Ge–Ge bond rupture on H₂O attack in aqueous medium (germanium represented by the cluster GeF<sub>3</sub>–GeH<sub>3</sub>), pure water, 3 explicit water molecules added, via the associative pathway by LC-ωPBE-D3(BJ)/SMD//B3LYP-D4 (remark: this method missed its lab check; in ωB97M-V/SMD it lies below a neighboring minimum, so is no barrier from that side) -> Gibbs free energy change ΔG on going from the separated reactants to the second TS (Ge–O bond formation) at 25 °C 30.8 kJ mol⁻¹
amorphous InGaZnO4 of low density (5.24 g/cm³), H atom (neighbours Zn at 1.79 Å (which has 3 O), In at 1.94 Å (5 O); nearest O at 2.73 and 2.86 Å) at an O vacancy holding one H (charge +1; as H on metal; the missing O was bonded to 1 In, 1 Ga and 1 Zn; nearest metals Zn at 1.8 Å, In at 2.0 Å, Ga at 2.8 Å, Zn at 3.0 Å and Zn at 3.3 Å) by r2SCAN (remark: such values missed their lab check, which had only other elements; a learned potential made the glass; the structure isn't a minimum in HSE06) -> C_Q (e²qQ/h) of ²H 0.055 MHz, quadrupole asymmetry parameter η 0.10
alpha-quartz SiO<sub>2</sub>, Ir<sub>i</sub> center, ground-state structure at each charge state q by DD-r2SCAN (remark: the supercell may bias an open shell's anisotropy; not checked against measurements) -> P<sub>min</sub> (q = +1, E<sub>F</sub> at VBM), lowest principal value of the elastic dipole tensor P<sub>ij</sub> (P > 0 for expansion) 3.6 eV, middle eigenvalue of the elastic dipole tensor, charge state +1, E<sub>F</sub> at the valence band maximum (positive for lattice expansion) 4.3 eV, most positive principal value of the elastic dipole tensor for charge state +1, Fermi level pinned at the VBM (positive for an expansive defect) 7.3 eV
Ge dangling bond with mixed back-bonding (two O, one Ge) near GeO<sub>2</sub>-covered Ge(001), model 2, 1.1 Å into the amorphous GeO2 from interface 1, total charge 0, reaction: Ge• + H2 → Ge-H + H by r2SCAN+rVV10 (remark: one path at one site in one model; not checked against measurements) -> energy of the initial state with respect to the neutral dangling bond plus free H<sub>2</sub> -0.05 eV, relative energy of the transition state (zero: separated neutral dangling bond and H<sub>2</sub> gas molecule) 1.27 eV, reaction energy ΔE<sub>r</sub> with non-interacting reactants and non-interacting products 1.40 eV
bare Si(100), with buckled dimers (p(2×2)), Sn atom (bonded to 4 N) of intact adsorbed Sn(NMe2)4, coverage 0.85 per nm² by r2SCAN on r2SCAN+rVV10 geometries (remark: at best metastable, as a reacted form is lower) -> Bader charge on Sn in the ground state 1.91 e
S–Tc pair (neutral atoms, isolated), lowest-energy state found, with respect to the isolated atoms by scalar-relativistic MP2 (remark: not checked against measurements) -> interaction energy at a separation of 0.3 Å 4940.5 eV, interaction energy at a separation of 0.35 Å 3445.0 eV, interaction energy at a separation of 0.4 Å 2436.3 eV, interaction energy at a separation of 0.45 Å 1733.8 eV, interaction energy at a separation of 0.5 Å 1267.5 eV, interaction energy at a separation of 0.6 Å 729.3 eV
AlN in P6<sub>3</sub>mc, knocked-on aluminum atom, wurtzite structure, bonded to 4 N, 192-atom cell at 0 K, kicked along [0.78 0.11 -0.89 -1], 52° from pointing at a bonded neighbour, on a line that passes 1.0 Å from the Al atom 4.2 Å ahead, one trajectory after a recoil of 42.8 eV by r2SCAN molecular dynamics -> kinetic energy of the primary knock-on atom at 3.22 fs 39.91 eV, kinetic energy of the primary knock-on atom at 5.17 fs 36.72 eV, kinetic energy of the primary knock-on atom at 7.2 fs 33.81 eV, kinetic energy of the primary knock-on atom at 10.77 fs 29.22 eV, kinetic energy of the primary knock-on atom at 16.22 fs 23.10 eV, kinetic energy of the primary knock-on atom at 24.41 fs 7.70 eV
W(110) (clean surface), reaction HfCl4 → HfCl3* + Cl* at a full inhibitor layer of N,N-dimethylaniline (bound by PhNMe2 → C8H10N* + ½ H2; 2.0 per nm²), 1.48 nm² periodic slab model by optB88-vdW//r2SCAN+rVV10 (remark: not checked against measurements) -> ΔE‡ relative to the separated reactants -0.79 eV, activation barrier from the adsorbed state 0.20 eV, increase in TS energy caused by the inhibitor, relative to the uninhibited surface, each at its best site 1.66 eV, E(adsorbed products) − E(separated reactants) -0.82 eV
gaseous InMeEt, name: ethyl(methyl)indium by binary-encounter-Bethe (BEB) theory on Hartree-Fock orbitals with an ωB97M-V threshold (remark: not checked against measurements) -> total electron ionization cross section at 8 eV 0.289 Å², total electron ionization cross section at 10 eV 0.838 Å², total electron ionization cross section at 12 eV 1.51 Å², total electron ionization cross section at 15 eV 2.81 Å², total electron ionization cross section at 20 eV 5.70 Å², total electron ionization cross section at 30 eV 9.53 Å²
zinc-blende Ge<sub>0.5</sub>Si<sub>0.5</sub>, W<sub>Ge</sub> center by HSE06 -> nearest-neighbour W–Si distance, charge state 0 2.43 Å, W displacement from the ideal lattice site, charge state 0 0.11 Å
bare (001) surface of the monoclinic polymorph of HfO<sub>2</sub>, ordered monolayer of the carboxylic acid C5H10O2 (R-COOH → RCOO* + H*, R = butyl, H* on a surface anion), coverage 3.79 molecules nm⁻², 1 per surface cell by optB88-vdW on rev-vdW-DF2 geometries (remark: not checked against measurements; includes a rearrangement of the surface) -> ΔE<sub>rxn</sub> per molecule (vs uncoated surface + gas, negative if favourable) -2.85 eV
N impurity at the hcp Ru (11-22)[1-100] symmetric tilt GB, interstitial solute, N/A = 1.06 nm⁻² by r2SCAN + Landauer transport (remark: this method missed its lab check on pure metals' clean boundaries; may not be converged) -> ΔRA relative to the clean boundary 0.048 fΩ m², areal resistance 0.440 fΩ m², mean probability of electron backscattering at the interface 42.5 %, Landauer conductance per unit area 0.9661 ×10¹⁵ S/m²